HSE06 predicts that an interstitial aluminum atom (Al_i) in alpha-Ga2O3 (R-3c, #167) (charge +3) has an Al–O interatomic distance (6 closest O neighbours) of 1.89 Å, an Al–O bond-stretching force constant (6 nearest O neighbours) of 4.5 eV/Å², an Al–Ga interatomic distance (2 closest Ga neighbours) of 2.41 Å and an Al–Ga bond-stretching force constant (2 nearest Ga neighbours) of 9.9 eV/Å².